Calculated properties

| Compound | System | Method | Remark | Energy of the equally strained crystal that it was cut from relative to the bulk monoclinic (P21/c) phase without strain [meV per cation] |
|---|---|---|---|---|
| a free-standing (112) film of 8 cation layers cut from tetragonal (P42/nmc) ZrO2 | indexed on a 3.6 × 3.6 × 5.2 Å cell, at -3% biaxial strain, bare | r²SCAN+rVV10 | not checked against measurements | 124.7 |
| t-Hf0.5Zr0.5O2 (101) slab in vacuum (P42/nmc, 5 cation layers) | bare slab biaxially strained by +1.5%, Hf and Zr on alternating cation planes, indices based on a 3.6 × 3.6 × 5.2 Å unit cell | one-shot HSE06 on r²SCAN+rVV10 orbitals and geometries | not checked against measurements | 135.2 |
| a free-standing (111) film of 5 cation layers cut from cubic P-43m HfO2 | at -3% biaxial strain, bare, held to its symmetry | r²SCAN on r²SCAN+rVV10 geometries | not checked against measurements | 229.3 |